Calculated properties

Task: estimate the HSE06 result for Sc4O3S3 [P2/m] (at 4 GPa).
Answer: calculated direct band gap 0.882 eV

Task: estimate the mBJ result for GeSi2O6 [C222] (-1.5% biaxial strain in the (001) plane).
Answer: calculated direct band gap 7.303 eV